DFT results

- tetragonal N3Zr4 (100) surface in I4/mmm, tetragonal, 9.1 Å film: LDA work function φ 2.58 eV
- Pt4Rh4Ru, slab model of the (100) surface, about 8 Å thick (on the ordered crystal's own axes): vdW-DF3-opt1 work function φ 5.11 eV
- cubic AlCoIrMg in F-43m, cubic, zinc substituting for cobalt, 1 in 8: HSE06 electronic DOS in a window of about ±0.4 eV centered on the Fermi energy 0.335 states/eV per atom, spin polarization around the Fermi energy -9.84 %, total magnetic moment per cell 8.91 μB, maximum site-projected spin moment 1.740 μB
- Hf3Co2Ga4 in P3, neutral Ga-on-Hf antisite, 27-atom cell: rev-vdW-DF2 electronic DOS in a window of about ±0.4 eV centered on the Fermi energy 0.520 states/eV per atom